First-principles data

At the RPBE//rev-vdW-DF2 level, atomic Al adsorbed on Al-terminated θ-CuAl2(001) precovered with 8.2 N per nm² (supercell area of 1.46 nm²) (remark: the same calculation in rev-vdW-DF2 missed its lab check on clean surfaces; the surface itself rearranges; the layer rearranges into a higher form than its reference, and a lower one may exist; an adsorbed atom has sunk below the surface; the search may have missed a lower arrangement of the layer; may include a further rebuilding of the surface) shows a formation energy with respect to Al(s) of 0.09 eV and an adsorption energy relative to that on the clean surface (positive = destabilized) of 0.05 eV.
At the RPBE//rev-vdW-DF2 level, CHNC(CH3)NCH adsorbed on Al/Co-terminated CoAl(110) (remark: the same calculation in rev-vdW-DF2 missed its lab check) shows a formation energy relative to CH$_4$(g), NH$_3$(g) and H$_2$(g) of 6.64 eV.
According to r2SCAN+rVV10//rev-vdW-DF2, cyclo[C(CCH)CCHCHCH] adsorbed on Ir(211) (remark: the same calculation in rev-vdW-DF2 missed its lab check) has a formation energy (reference species: CH$_4$(g), H$_2$(g)) of 6.83 eV.
According to r2SCAN meta-GGA, missing O atom near the interface of amorphous Al$_2$O$_3$ with amorphous InGaZnO$_4$ (mixed Ga/Zn coordination (3 Ga, 1 Zn), 3.9 Å inside a-InGaZnO$_4$ from interface 2, E$_F$ at the top of the a-InGaZnO$_4$ valence band, μ set by molecular O$_2$) (remark: one site in one model; not converged with the cell's size; an unsure charge correction; a lower structure may be missing; not checked against measurements) has an E$_f$ (q = +2) of -0.47 eV.
According to r2SCAN+rVV10//rev-vdW-DF2, the CHC adsorbate on the Ni/Si-terminated NiSi(111) facet (remark: the same calculation in rev-vdW-DF2 missed its lab check) has a formation energy (reference species: CH$_4$(g), H$_2$(g)) of 3.21 eV.
At the optB88-vdW//rev-vdW-DF2 level, Ni(CH$_2$CHCH) on Al/Ni-terminated NiAl(110) with 6.4 preadsorbed Al(CH$_3$) per nm² (supercell area of 0.94 nm²) (remark: the same calculation in rev-vdW-DF2 missed its lab check on clean surfaces; the layer rearranges into a higher form than its reference, and a lower one may exist; an adsorbed state may be short-lived) shows a formation energy with Ni(s), CH$_4$(g) and H$_2$(g) as reference states of 4.38 eV and an adsorption energy relative to that on the clean surface (positive = destabilized) of 0.55 eV.
According to r2SCAN+rVV10//rev-vdW-DF2, Ru(cyclo[CCHCHCHCHCH]) adsorbed on Ru/Si-terminated CsCl-type RuSi(110) (remark: the same calculation in rev-vdW-DF2 missed its lab check) has a formation energy with Ru(s), CH$_4$(g) and H$_2$(g) as reference states of 8.15 eV.
According to r2SCAN+rVV10//rev-vdW-DF2, CHCH$_2$CHC on Rh(211) (remark: the same calculation in rev-vdW-DF2 missed its lab check; the slab's lower magnetic state isn't used) has a formation energy (reference species: CH$_4$(g), H$_2$(g)) of 3.65 eV.
At the rev-vdW-DF2 level, CH$_3$CH$_2$CH$_2$C on Mo(110) (remark: this method missed its lab check) shows a formation energy (reference species: CH$_4$(g), H$_2$(g)) of 1.76 eV.
At the RPBE//rev-vdW-DF2 level, Ta(CH$_3$)$_3$Cl on Si-terminated TaSi$_2$(10-12) (remark: the same calculation in rev-vdW-DF2 missed its lab check; some starts fell apart, so it may be short-lived) shows an energy of formation from Ta(s), CH$_4$(g), HCl(g) and H$_2$(g) of 2.25 eV.
At the rev-vdW-DF2 level, CH$_3$N(CH$_2$)CH$_3$ on Al-terminated Al$_3$Ti(110) (remark: this method missed its lab check) shows a formation energy relative to CH$_4$(g), NH$_3$(g) and H$_2$(g) of 2.02 eV.
At the DD-PBE0 level, a-In-Ga-Zn-O (In:Ga:Zn = 1:1:2) containing an O_i defect (site-averaged, E$_F$ at the CBM, relative to ½O$_2$) (remark: a learned potential made the glass; not checked against measurements, and a related check on crystals missed) shows an E$_f$ (q = 0) of 0.91 eV and an E$_f$ (q = -2) of -1.94 eV.
At the optB88-vdW//rev-vdW-DF2 level, Si-terminated hexagonal MoSi$_2$(10-11) with adsorbed CH$_3$CH$_2$C (remark: the same calculation in rev-vdW-DF2 missed its lab check) shows a formation energy (reference species: CH$_4$(g), H$_2$(g)) of 2.18 eV.
According to rev-vdW-DF2, CH* on TiSi$_2$(131) (C54 phase, Si/Ti termination, cell with a < b < c) (remark: this method missed its lab check) has a formation energy (reference species: CH$_4$(g), H$_2$(g)) of 0.79 eV.
According to HISS, O_i point defect near the interface of a-HfO$_2$ on a-In$_3$GaZn$_2$O$_8$ (0.4 Å into the amorphous In3GaZn2O8 from interface 1, bonded to 1 Hf + 1 O + 2 Zn at charge 0, bonded to 2 In + 2 Zn at charge -2, Fermi level at the VBM of amorphous In3GaZn2O8, against O2 molecules) (remark: one site in one model; not converged with the cell's size; not checked against measurements) has an E$_f$ (q = -1) of 3.49 eV and an E$_f$ (q = -2) of 4.97 eV.
At the rev-vdW-DF2 level, the NH$_2$N adsorbate on the Hf/N-terminated HfN(100) facet (remark: this method missed its lab check) shows a formation energy (reference species: NH$_3$(g), H$_2$(g)) of 1.06 eV.
At the HSE06 (relaxed in HSE06) level, a single F-for-O substitution in an amorphous InGaZnO$_4$ model obtained by cooling at 270 K ps⁻¹ (nearest neighbors of the original O atom: Ga (1.90 Å), Zn (1.98 Å), Zn (2.05 Å), In (2.19 Å), E$_F$ = E$_C$, vs. ½F$_2$ and ½O$_2$) (remark: a learned potential made the glass; not checked against measurements; one site in one model) shows an E$_f$ (q = +1) of -0.72 eV.
According to r2SCAN meta-GGA, a single N-for-O substitution in an amorphous oxide with cation composition In:Ga:Zn = 2:1:2 (site-averaged, E$_F$ at the CBM, relative to ½N$_2$ and ½O$_2$) (remark: a learned potential made the glass; not checked against measurements, and a related check on crystals missed) has an E$_f$ (q = +1) of 5.17 eV and an E$_f$ (q = -1) of 4.19 eV.
According to HISS, interstitial O in amorphous In-Ga-Zn oxide (In:Ga:Zn = 2:1:3) (at a site where it rests at charge 0 as a peroxide ion, with O bonded to Zn at 1.95 Å, Zn at 1.97 Å, Zn at 2.43 Å, and O bonded to Zn at 1.95 Å, In at 2.22 Å, Fermi level at the conduction band minimum, against ½O2) (remark: a learned potential made the glass; not checked against measurements, and a related check on crystals missed; one site in one model) has an E$_f$ (q = 0) of 0.68 eV and an E$_f$ (q = -2) of -1.24 eV.
At the r2SCAN meta-GGA level, O-vacancy defect in a-In-Ga-Zn-O of metal composition In:Ga:Zn = 1:4:1 (atomic) (site-averaged, E$_F$ at the CBM, relative to ½O$_2$) (remark: a learned potential made the glass; not checked against measurements; some of its traps are shallow in r2SCAN, and may ionise in a larger cell) shows an E$_f$ (q = 0) of 3.88 eV.
According to r2SCAN+rVV10//rev-vdW-DF2, Ru(PF$_2$)(PF$_3$) on Ru(0001) (remark: the same calculation in rev-vdW-DF2 missed its lab check) has an energy of formation from Ru(s), HF(g), PH$_3$(g) and H$_2$(g) of -5.42 eV.
At the optB88-vdW//rev-vdW-DF2 level, Ta(NH2)Cp(CO) adsorbed on N-terminated ε-TaN(10-11) (remark: the same calculation in rev-vdW-DF2 missed its lab check) shows a formation energy referenced to solid Ta and gas-phase CH$_4$, H$_2$O, NH$_3$ and H$_2$ of 2.15 eV.
According to rev-vdW-DF2, CH$_3$CCHCCH$_2$ on Si-terminated NiSi$_2$(111) (remark: this method missed its lab check) has a formation energy (reference species: CH$_4$(g), H$_2$(g)) of 4.60 eV.
At the optB88-vdW//rev-vdW-DF2 level, MoH(NH3)Cp2 adsorbed on Mo/N-terminated β-Mo2N(001) (remark: the same calculation in rev-vdW-DF2 missed its lab check) shows an energy of formation from Mo(s), CH$_4$(g), NH$_3$(g) and H$_2$(g) of 8.04 eV.
At the r2SCAN+rVV10//rev-vdW-DF2 level, the Al(CH$_3$)I adsorbate on the Al/Sc-terminated Al$_3$Sc(111) facet (remark: the same calculation in rev-vdW-DF2 missed its lab check) shows an energy of formation from Al(s), CH$_4$(g), HI(g) and H$_2$(g) of -1.78 eV.
According to rev-vdW-DF2, Al(CH$_3$)$_3$F adsorbed on Al-terminated γ-TiAl(110) (remark: this method missed its lab check) has an energy of formation from Al(s), CH$_4$(g), HF(g) and H$_2$(g) of -0.54 eV.
According to r2SCAN+rVV10//rev-vdW-DF2, AlHF on Al-terminated Al$_3$Ta(110) (remark: the same calculation in rev-vdW-DF2 missed its lab check) has a formation energy relative to Al(s) and HF(g) of -1.98 eV.
At the HSE06 (relaxed in HSE06) level, F on O's site in amorphous In-Ga-Zn oxide (In:Ga:Zn = 2:3:1) (at an O site originally bonded to Ga at 1.91 Å, Zn at 1.95 Å, Zn at 1.98 Å, In at 2.20 Å, Fermi level at the conduction band minimum, against ½F2 and ½O2) (remark: a learned potential made the glass; not checked against measurements; one site in one model; the ion has left its site, so it's more like an interstitial near a neutral vacancy) shows an E$_f$ (q = -1) of 0.55 eV.
According to r2SCAN+rVV10//rev-vdW-DF2, CCO on Ni(111) (remark: the same calculation in rev-vdW-DF2 missed its lab check) has a formation energy relative to CH$_4$(g), H$_2$O(g) and H$_2$(g) of 3.40 eV.
At the r2SCAN+rVV10//rev-vdW-DF2 level, the CH$_3$CH$_2$C adsorbate on the N/Ti-terminated TiN(100) facet (remark: the same calculation in rev-vdW-DF2 missed its lab check) shows a formation energy (reference species: CH$_4$(g), H$_2$(g)) of 3.67 eV.
According to r2SCAN+rVV10//rev-vdW-DF2, Co(CO) on Co/Si-terminated CoSi(100) with 9.4 preadsorbed SiCl per nm² (supercell area of 1.17 nm²) (remark: the same calculation in rev-vdW-DF2 missed its lab check on clean surfaces; the layer rearranges into a higher form than its reference, and a lower one may exist; the slab's lower magnetic state isn't used) has an energy of formation from Co(s), CH$_4$(g), H$_2$O(g) and H$_2$(g) of 2.28 eV.
According to HSE06 hybrid DFT, interstitial molecular N$_2$ in amorphous In-Ga-Zn-O with In:Ga:Zn of 1:2:1 (E$_F$ = E$_{CBM}$, with respect to N$_2$(g), site bordering a void, geometry at charge 0: N$_2$ molecule, both N atoms without metal bonds) (remark: a learned potential made the glass; not checked against measurements; without dispersion; one site in one model; includes a lasting rearrangement of the glass) has an E$_f$ (q = 0) of 1.41 eV.